Computed values

[ωB97M-V//ωB97X-D3(BJ)] pre-reaction complex of the gas-phase insertion TaBr₅ + SiHCl → Ta(SiHBrCl)Br₄, singlet (remark: not checked against measurements): ΔH(298 K) relative to separated reactants = -104.7 kJ mol⁻¹